DFT results

Cu₂NiSe₄Sn (C2, no. 5)
functional: r2SCAN meta-GGA
density of states at the Fermi energy: 0.11 per eV per atom

Ba₃Sb₂Se₇ (C2/c, no. 15)
functional: r2SCAN+rVV10
bulk/shear modulus ratio: 1.55
longitudinal sound velocity v_L: 2.98 km s⁻¹
S-wave velocity V_S: 1.76 km s⁻¹
average sound speed v_avg: 1.95 km s⁻¹
Debye temperature (Θ_D): 183 K
glass limit of κ_lat: 0.36 W m-1 K-1

CoScSi₂ (Immm, no. 71)
functional: r2SCAN meta-GGA
calculated band gap E_g: 0.0 eV

AlGa₂Ta₂ (C2/c, no. 15)
functional: r2SCAN meta-GGA
imaginary part of the interband dielectric function at 0.5 eV: 51
imaginary part of the interband dielectric function at 0.75 eV: 31
imaginary part of the interband dielectric function at 1 eV: 26
imaginary part of the interband dielectric function at 1.25 eV: 25
imaginary part of the interband dielectric function at 1.5 eV: 24
imaginary part of the interband dielectric function at 2 eV: 20